Formula, Symmetry, Method, Result
Sr3AsN, Pnma, r2SCAN+rVV10, energy of formation -1.14 eV/atom
YSBr, "Pmmn, No. 59", "PBEsol ΔSCF estimate, scaled to measurement", estimated energy of Ce³⁺'s lowest 4f-5d absorption 3.19 eV
ScAlO3 perovskite, Pnma, PBE0, theoretical band gap 7.38 eV
Cu₄RhMg, "Cmmm, No. 65", DFT (PBE), net moment 0.00 μB/atom